At the PBE level, C$_5$PbSi$_4$ [R3m] shows a mass density of 5.273 g/cm^3, a mean distance to the closest neighbouring atom of 1.915 Å, a lattice parameter a of 3.218 Å, a lattice constant c of 40.00 Å and an average of the 4 shortest interatomic distances from the Pb site of 2.185 Å.
According to HSE06@PBE, Cs2ClI [R-3m] has a calculated direct gap E$_g$,dir of 5.169 eV.